Simulation summary

Task: estimate the HSE06 result for ordered NaI$_{0.5}$Cl$_{0.5}$ (R$\bar{3}$m).
Answer: calculated band-gap energy 4.26 eV

Q: What does r2SCAN give for RhAs$_3$ (Im$\bar{3}$)?
A: The calculated band-gap energy is 0.00 eV.

Q: What does HSE06 give for ordered MgSiAs$_{1.5}$P$_{0.5}$ (C2)?
A: The calculated band-gap energy is 1.81 eV.

Q: What does r2SCAN give for Co$_2$BeB$_2$ (P4/mbm)?
A: The calculated band-gap energy is 0.00 eV.